Crystal, Symmetry, System, Functional, Remark, Result
hexagonal antiperovskite Ba3SbN, -, N monovacancy, r2SCAN+rVV10 with HSE06 band edges, further charges may be stable, ZPL position for electron capture by a center of charge +3 1.13 eV; Franck–Condon relaxation energy on electron trapping by the +3 charge state 0.41 eV; average phonon energy for electron capture in charge state +3 23 meV; lower-bound estimate of the Huang–Rhys parameter S for electron trapping in charge state +3 17.7; configuration-coordinate crossing-point barrier for electron capture by the +3 charge state 0.32 eV; luminescence band maximum for radiative capture of an electron by the defect with charge +3 0.72 eV
MgHf2O5, Cmcm, Hf on Mg's site, r2SCAN with HSE06 band edges, -, "ZPL energy for hole capture by the 0 charge state 5.15 eV; reorganization energy for hole capture by the q = 0 defect 1.47 eV; avg. phonon energy (h⁺ capture at q = 0) 45 meV; classical energy barrier for hole capture by multiphonon emission at charge 0 2.29 eV; Eem (radiative h⁺ capture, initial charge 0) 3.67 eV; emission bandwidth at room temperature for hole capture by a center of charge 0 0.73 eV"
Ba2WO3F4, Cc, W self-interstitial, r2SCAN with HSE06 band edges, further charges may be stable, "ZPL energy for hole capture by the +4 charge state 3.00 eV; reorganization energy for hole capture by the q = +4 defect 1.50 eV; Eem (radiative h⁺ capture, initial charge +4) 1.50 eV; emission bandwidth at room temperature for hole capture by a center of charge +4 0.78 eV"
IGZO, R3m, Pt atom occupying a Zn lattice site, HSE06 hybrid DFT, further charges may be stable, "ZPL position for electron capture by a center of charge +2 1.85 eV; Franck–Condon relaxation energy on electron trapping by the +2 charge state 1.10 eV; average phonon energy for electron capture in charge state +2 61 meV; configuration-coordinate crossing-point barrier for electron capture by the +2 charge state 0.13 eV; luminescence band maximum for radiative capture of an electron by the defect with charge +2 0.75 eV; PL FWHM (300 K, electron capture, initial charge +2) 0.67 eV"